Calculated properties

Crystal  Symmetry  Case  Functional  Remark  Result
rhombohedral I<sub>3</sub>Sb  R-3  atomically thin sheet, 1L nanosheet  PBE+D3(BJ)  -  hole effective mass m<sub>h</sub>* harmonically averaged over directions 1.267 m0
monoclinic AlCdGaTe<sub>4</sub>  C2  -  PBE  -  hole effective mass m<sub>h</sub>* harmonically averaged over directions 0.262 m0
monoclinic Hf<sub>2</sub>S<sub>6</sub>Zr  C2/m  -  TPSS  -  hole effective mass m<sub>h</sub>* harmonically averaged over directions 0.640 m0
monoclinic AlAs<sub>4</sub>Ga<sub>2</sub>In<sub>2</sub>P  Cm  -  PBEsol  -  hole effective mass m<sub>h</sub>* harmonically averaged over directions 0.087 m0; In<sub>2</sub>Ga<sub>2</sub>AlP<sub>5</sub>–In<sub>2</sub>Ga<sub>2</sub>AlAs<sub>5</sub> mixing energy (Cm endmembers as reference) 7.249 meV per atom
monoclinic SSeW  Cm  atomically thin sheet, 1L nanosheet  PBE+D3(BJ)  -  hole effective mass m<sub>h</sub>* harmonically averaged over directions 0.469 m0
trigonal Se<sub>8</sub>Sn<sub>3</sub>Zr  P-3m1  atomically thin sheet, N = 2 layers  revTPSS  -  hole effective mass m<sub>h</sub>* harmonically averaged over directions 0.533 m0
monoclinic AlGaSb<sub>2</sub>  Cm  -  PBE  -  hole effective mass m<sub>h</sub>* harmonically averaged over directions 0.075 m0; G<sub>Hill</sub> 29.03 GPa; E<sub>VRH</sub> 72.28 GPa
In4Te2SeS  Cm  -  r2SCAN+D3(BJ)  -  hole effective mass m<sub>h</sub>* harmonically averaged over directions 0.214 m0
monoclinic Ge<sub>3</sub>N<sub>8</sub>SiSn<sub>2</sub>  Pm  -  PBE  doubtful  hole effective mass m<sub>h</sub>* harmonically averaged over directions 3.810 m0
Ga6Sb4AsP  Cm  -  r2SCAN  -  hole effective mass m<sub>h</sub>* harmonically averaged over directions 0.080 m0; Ga<sub>3</sub>Sb<sub>2</sub>As–Ga<sub>3</sub>Sb<sub>2</sub>P mixing energy (Imm2 endmembers as reference) 0.510 meV per atom
Li2SnGeN2O2  Pc  -  PBEsol  -  hole effective mass m<sub>h</sub>* harmonically averaged over directions 1.004 m0; LiSnNO–LiGeNO mixing energy (Pca21 endmembers as reference) 8.460 meV per atom
rhombohedral CdS<sub>2</sub>Se<sub>4</sub>Zn<sub>5</sub>  R3  -  r2SCAN  -  hole effective mass m<sub>h</sub>* harmonically averaged over directions 0.363 m0; Cd<sub>3</sub>SSe<sub>2</sub>–Zn<sub>3</sub>SSe<sub>2</sub> mixing energy (R3 endmembers as reference) 15.45 meV per atom